Calculated properties

r2SCAN, from the elastic constants run on LiGaH4 (space group I41/amd) finished: longitudinal sound velocity v_l (polycrystalline average) = 4.00 km s⁻¹, polycrystalline transverse sound velocity = 2.23 km s⁻¹, Debye temperature θ_D calculated from elastic constants = 331 K
PBEsol, from the elastic constants run on Tl2HgBr4 (space group Pbam) finished: longitudinal sound velocity v_l (polycrystalline average) = 2.04 km s⁻¹, polycrystalline transverse sound velocity = 0.98 km s⁻¹, Debye temperature θ_D calculated from elastic constants = 102 K
r2SCAN, from the elastic constants run on BeCN2 (space group Cmc21) finished: longitudinal sound velocity v_l (polycrystalline average) = 11.11 km s⁻¹, polycrystalline transverse sound velocity = 6.07 km s⁻¹, Debye temperature θ_D calculated from elastic constants = 840 K
PBEsol, from the elastic constants run on LaHgGa (space group P63/mmc) finished: longitudinal sound velocity v_l (polycrystalline average) = 3.51 km s⁻¹, polycrystalline transverse sound velocity = 1.97 km s⁻¹, Debye temperature θ_D calculated from elastic constants = 222 K